First-principles data

compound & theory & remark & computed insulator band gap [eV] \\
\hline
Ta$_{0.9}$Si$_{0.1}$O$_{2.45}$ in contact with GaN & dielectric-dependent PBE0 & a learned potential made the glass & 5.789 \\